Computed values

Q: What does PBE+D3(BJ) give for Cl4Hf [P2/c, No. 13]?
A: The orientationally averaged electronic relative permittivity ε_r,∞ is 3.241.